Computed values

GaTe, sheet, +1% uniaxial strain in its plane, at right angles to a shortest lattice vector | HSE | EA: 3.51 eV
Mn6IrPt [P-6m2] | GGA-PBE | lattice parameter a: 5.203 Å | c-axis lattice parameter: 4.047 Å | crystal density: 12.55 g/cm^3 | average nearest-neighbor distance ⟨d<sub>NN</sub>⟩: 2.442 Å
GeSn<sub>5</sub>N<sub>8</sub> [F-43m, cubic], +3% [001] uniaxial strain | DFT-LDA | theoretical energy gap: 0.22 eV
GeSi<sub>4</sub> [Cm, monoclinic] | r²SCAN | theoretical smallest valence-to-conduction band gap at the same k-point: 1.146 eV